DFT results

With detailed balance with unit sticking on optB88-vdW//rev-vdW-DF2, we obtain for MoOI$_{4}$* on tetragonal MoSi$_{2}$(110) (Mo/Si termination) (remark: the same calculation in rev-vdW-DF2 missed its lab check on binding energies) a log10 of the desorption rate constant in s⁻¹ at 200 °C of -48.2, a log10 of the desorption rate constant in s⁻¹ at 300 °C of -36.5 and a log10 of the desorption rate constant in s⁻¹ at 400 °C of -28.3.
Calculations on MoOF$_{2}$ on Mo(111) with detailed balance with unit sticking on optB88-vdW//rev-vdW-DF2 (remark: the same calculation in rev-vdW-DF2 missed its lab check on binding energies) yield a log10 of the desorption rate constant in s⁻¹ at 200 °C of -43.6, a log10 of the desorption rate constant in s⁻¹ at 300 °C of -32.7 and a log10 of the desorption rate constant in s⁻¹ at 400 °C of -25.1.
With detailed balance with unit sticking on optB88-vdW//rev-vdW-DF2, we obtain for BCl$_{3}$ on Ru(0001) (remark: the same calculation in rev-vdW-DF2 missed its lab check on binding energies) a log10 of the desorption rate constant in s⁻¹ at 200 °C of 0.3, a log10 of the desorption rate constant in s⁻¹ at 300 °C of 3.0 and a log10 of the desorption rate constant in s⁻¹ at 400 °C of 4.9.
With detailed balance with unit sticking on optB88-vdW//rev-vdW-DF2, we obtain for Rh(EtCp)(chd) adsorbed on Rh(211) (chd: 1,3-cyclohexadiene) (remark: the same calculation in rev-vdW-DF2 missed its lab check on binding energies) a log10 of the desorption rate constant in s⁻¹ at 200 °C of -20.1, a log10 of the desorption rate constant in s⁻¹ at 300 °C of -13.3 and a log10 of the desorption rate constant in s⁻¹ at 400 °C of -8.6.
Calculations on adsorbed Al(CH$_{3}$CH(CH$_{2}$)CH$_{3}$)2[MeC(NMe)2] on the aluminum/nickel-terminated (110) surface of NiAl (Me-amd: N,N'-dimethylacetamidinate) with detailed balance with unit sticking on rev-vdW-DF2 (remark: this method missed its lab check on binding energies) yield a log10 of the desorption rate constant in s⁻¹ at 200 °C of 5.6, a log10 of the desorption rate constant in s⁻¹ at 300 °C of 8.3 and a log10 of the desorption rate constant in s⁻¹ at 400 °C of 10.1.
With detailed balance with unit sticking on r²SCAN+rVV10//rev-vdW-DF2, we obtain for CH$_{3}$ on Ir(111) (remark: the same calculation in rev-vdW-DF2 missed its lab check on binding energies) a log10 of the desorption rate constant in s⁻¹ at 200 °C of -6.0, a log10 of the desorption rate constant in s⁻¹ at 300 °C of -2.2 and a log10 of the desorption rate constant in s⁻¹ at 400 °C of 0.4.
Calculations on SiI$_{2}$ adsorbed on Si-terminated TiSi$_{2}$(111) (Strukturbericht C54) with detailed balance with unit sticking on rev-vdW-DF2 (remark: this method missed its lab check on binding energies; some starts fell apart, so it may be short-lived) yield a log10 of the desorption rate constant in s⁻¹ at 200 °C of -5.4, a log10 of the desorption rate constant in s⁻¹ at 300 °C of -1.5 and a log10 of the desorption rate constant in s⁻¹ at 400 °C of 1.2.